First-principles data

## NbO$_{12}$P$_3$Zr (R3c, rhombohedral)
r²SCAN results
largest electro-optic tensor element r$_{ij}$: 2.71 pm/V
largest product of the cubed refractive index and the Pockels coefficient: 14.4 pm/V
largest n³r divided by the dielectric constant along the field: 1.41 pm/V

## B$_2$InNbO$_6$ (Pmn2$_1$, orthorhombic)
r²SCAN results
largest electro-optic tensor element r$_{ij}$: 12.8 pm/V
largest product of the cubed refractive index and the Pockels coefficient: 100 pm/V
largest n³r divided by the dielectric constant along the field: 3.25 pm/V

## CsGeS$_4$Sm (P2$_1$2$_1$2$_1$, orthorhombic)
r2SCAN and r2SCAN+rVV10 results
largest electro-optic tensor element r$_{ij}$: 0.71 pm/V
largest product of the cubed refractive index and the Pockels coefficient: 6.51 pm/V
largest n³r divided by the dielectric constant along the field: 0.68 pm/V

## AsIn$_3$S$_3$ (Cm, monoclinic)
r2SCAN and r2SCAN+rVV10 results
largest electro-optic tensor element r$_{ij}$: 7.06 pm/V
largest product of the cubed refractive index and the Pockels coefficient: 123 pm/V
largest n³r divided by the dielectric constant along the field: 7.00 pm/V

## La<sub>3</sub>AgGeS<sub>7</sub> (P6<sub>3</sub>)
r²SCAN results
largest electro-optic tensor element r$_{ij}$: 0.60 pm/V
largest product of the cubed refractive index and the Pockels coefficient: 10.3 pm/V
largest n³r divided by the dielectric constant along the field: 0.67 pm/V

## Al$_2$N$_2$O$_3$SiSr (P2$_1$2$_1$2$_1$, orthorhombic)
r²SCAN results
largest electro-optic tensor element r$_{ij}$: 0.58 pm/V
largest product of the cubed refractive index and the Pockels coefficient: 3.46 pm/V
largest n³r divided by the dielectric constant along the field: 0.37 pm/V

## CdClO$_{15}$Rb$_4$V$_5$ (P4, tetragonal)
r²SCAN results
largest electro-optic tensor element r$_{ij}$: 4.54 pm/V
largest product of the cubed refractive index and the Pockels coefficient: 26.1 pm/V
largest n³r divided by the dielectric constant along the field: 2.88 pm/V

## Ag$_2$CaS$_4$Ti (I-42m, tetragonal)
r²SCAN results
largest electro-optic tensor element r$_{ij}$: 7.01 pm/V
largest product of the cubed refractive index and the Pockels coefficient: 115 pm/V
largest n³r divided by the dielectric constant along the field: 11.6 pm/V

## stannite CuZn2GaSe4 (I-42m)
r²SCAN results
largest electro-optic tensor element r$_{ij}$: 2.94 pm/V
largest product of the cubed refractive index and the Pockels coefficient: 62.6 pm/V
largest n³r divided by the dielectric constant along the field: 6.01 pm/V

## Cd4ZnSe5 (R3m)
r2SCAN and r2SCAN+rVV10 results
largest electro-optic tensor element r$_{ij}$: 4.62 pm/V
largest product of the cubed refractive index and the Pockels coefficient: 78.0 pm/V
largest n³r divided by the dielectric constant along the field: 8.01 pm/V

## SrS3 (P-421m)
r²SCAN results
largest electro-optic tensor element r$_{ij}$: 0.99 pm/V
largest product of the cubed refractive index and the Pockels coefficient: 13.4 pm/V
largest n³r divided by the dielectric constant along the field: 1.05 pm/V

## langasite-type Ba$_3$O$_{14}$P$_2$TeZn$_3$
r²SCAN results
largest electro-optic tensor element r$_{ij}$: 1.24 pm/V
largest product of the cubed refractive index and the Pockels coefficient: 6.85 pm/V
largest n³r divided by the dielectric constant along the field: 0.63 pm/V